DFT results

tetragonal CdZnTe<sub>2</sub>(100) [zincblende (110)]/chalcopyrite ZnSnSb<sub>2</sub>(110) by r2SCAN+rVV10 => work of separation 1.00 J/m², shortest distance across 2.59 Å, interface dipole 0.06 eV
P-6m2 MoP(10-10) on Pm-3m Ca3PN(110) by r2SCAN+rVV10 => shortest distance across 2.82 Å, interface dipole 3.17 eV
PdCu/c-BN(110) by DFT (r2SCAN) => interface energy 3.57 J/m²
cubic NiAl(110) contact on rock-salt MgO(100) by r2SCAN+rVV10 with HSE06 band edges (remark: this method failed a lab check: a barrier's change between two metals on one substrate) => electron barrier 3.32 eV, hole barrier 3.37 eV